According to GGA-PBEsol, SrWF₆ (P312) has an elastic constant C44 of 25.59 GPa, a Poisson's ratio (Hill average) of 0.342, a longitudinal speed of sound in a polycrystal of 2.947 km/s, a transverse speed of sound in a polycrystal of 1.446 km/s and an elastic Debye temperature of 187.8 K.
According to PET-OMat-S (machine-learned potential), Rb₂CsTeH (P4/mmm) has an elastic constant C44 of 6.82 GPa, a Poisson's ratio (Hill average) of 0.206, a longitudinal speed of sound in a polycrystal of 2.528 km/s, a transverse speed of sound in a polycrystal of 1.538 km/s and an elastic Debye temperature of 149.7 K.
At the PET-OMat-S (machine-learned potential) level, IrNiPb4 (P4/mmm) shows an elastic constant C44 of 5.90 GPa, a Poisson's ratio (Hill average) of 0.403, a longitudinal speed of sound in a polycrystal of 2.614 km/s, a transverse speed of sound in a polycrystal of 1.052 km/s and an elastic Debye temperature of 121.8 K.
According to MACE-MPA-0 (machine-learned potential), CoNi3 (R-3m) has an elastic constant C44 of 89.89 GPa, a Poisson's ratio (Hill average) of 0.295, a longitudinal speed of sound in a polycrystal of 6.260 km/s, a transverse speed of sound in a polycrystal of 3.375 km/s and an elastic Debye temperature of 505.2 K.
According to PET-OMat-S (machine-learned potential), B2Ga2Al3Sb7 (R3m) has an elastic constant C44 of 27.68 GPa, a Poisson's ratio (Hill average) of 0.259, a Vickers hardness (empirical estimate) of 4.633 GPa, a longitudinal speed of sound in a polycrystal of 4.410 km/s, a transverse speed of sound in a polycrystal of 2.515 km/s and an elastic Debye temperature of 278.2 K.
At the PET-MAD-S 1.6 (machine-learned potential) level, In₃AlAs₃Bi (R3m) shows an elastic constant C44 of 22.08 GPa, a Poisson's ratio (Hill average) of 0.307, a longitudinal speed of sound in a polycrystal of 3.808 km/s, a transverse speed of sound in a polycrystal of 2.009 km/s and an elastic Debye temperature of 217.3 K.
According to MACE-MPA-0 (machine-learned potential), BeSnGe₂P₄ (I4̄) has an elastic constant C44 of 14.96 GPa, a Poisson's ratio (Hill average) of 0.416, a longitudinal speed of sound in a polycrystal of 4.034 km/s, a transverse speed of sound in a polycrystal of 1.526 km/s and an elastic Debye temperature of 187.5 K.
According to PET-OMAD-S (machine-learned potential), AuSn2Sb (R3m) has an elastic constant C44 of 23.10 GPa, a Poisson's ratio (Hill average) of 0.390, a longitudinal speed of sound in a polycrystal of 2.992 km/s, a transverse speed of sound in a polycrystal of 1.270 km/s and an elastic Debye temperature of 144.8 K.